DFT results

crystal & system & theory & distance from the Pt centre to the nearest ligand O atom [angstrom] & maximum centre-to-ligand Pt–O distance [angstrom] & O-Pt-O bond angle (min.) [degrees] & widest O–Pt–O angle [degrees] \\
\hline
gaseous Pt(OH)(hfac)⁻ & doublet, anion of: (hexafluoroacetylacetonato)(hydroxo)platinum & ωB97X-D3(BJ) & 1.969 & 2.356 & 83 & 167 \\